Simulation summary

RuNi₃N (C2/m, #12), (0 1 0) face, film 5.9 angstroms in thickness | r2SCAN+rVV10 | work function: 4.95 eV
SrPbHfTiO₆ (I-4, #82) | LDA (remark: doubtful: it includes the strain energy of another functional's geometry) | energy of mixing from Sr2HfTiO6 and Pb2HfTiO6 in the I4/m structure: -0.928 meV/atom
SnBiSbTe₄ (R3m, #160), two-dimensional crystal, 2-layer slab | LDA | electron affinity: 4.53 eV
TiSiN₂O (Cc, #9), neutral Si vacancy, vs. pure elements, 30 atoms/cell | PBE (remark: doubtful: it includes the strain energy of another functional's geometry) | formation energy: 9.47 eV